crystal  symmetry  system  functional  result  experiment
LaBiGa₂O₆  R3, No. 146  -  PBE  elastic-constant Debye temperature TD 410.0 K  -
anti-Ruddlesden-Popper Ba₄Bi₂O  -  -  PET-OMat-S+D3(BJ) (machine-learned potential)  Hill shear modulus 19.85 GPa; aggregate Young's modulus Y (VRH) 49.94 GPa; elastic stiffness constant C11 67.55 GPa; elastic stiffness constant C12 20.14 GPa; elastic stiffness constant C13 19.64 GPa; elastic stiffness constant C33 56.84 GPa  -
TaVSe₅  I4mm, No. 107  -  PBEsol  heat of formation -0.2 eV atom⁻¹  -
WVN₂  P3m1, No. 156  -  PET-OMat-S (machine-learned potential)  min. optical phonon freq. at Γ (imag. as negative) 94.10 1/cm  -
ordered Mg₀.₂₅Zn₀.₇₅O  Pm, No. 6  +0.75% (010) biaxial strain  PET-OMAD-S (machine-learned potential)  V/N 12 A^3/atom  -
Au  Im-3m  -  PBEsol  calculated density 18.89 g/cm^3; mean NN distance 2.823 angstrom; unit-cell edge length a 3.260 angstrom; mean bond length between the Au site and its 8 nearest neighbours 2.823 angstrom  Au (fc cubic, Fm-3m): density 19.3 g/cm³ (293 K)
TaWMo₂S₈  Pmm2, No. 25  -1.6% uniaxial deformation along [001]  GFN1-xTB (tight binding)  V/N 17 A^3/atom  -
Hf₃N₄  Fd3̄m, No. 227  -  PBE  calculated density 10.42 g/cm^3; mean NN distance 2.126 angstrom; unit-cell edge length a 9.102 angstrom; average first-shell bond length around the Hf site 2.178 angstrom  Hf3N4 (cubic (c-Hf3N4), I-43d): density 13.06 g/cm³
Lu2V17C3  R-3m  -  PBE  total magnetic moment per atom 0.0 μ_B/atom  -
alpha-quartz SiO₂  P3₁21, No. 152  +2% uniaxial deformation along [0001]  PBEsol  static dielectric constant ε0 5  unstrained SiO2 (α-quartz, P3121): static permittivity 4.6 (single crystal)
ScPO₄  I4̄, No. 82  -  LDA  bulk elastic modulus 98 GPa  -
Fe₄Mn  Fmmm, No. 69  -  PBEsol  total magnetic moment per atom 1.9 μ_B/atom  -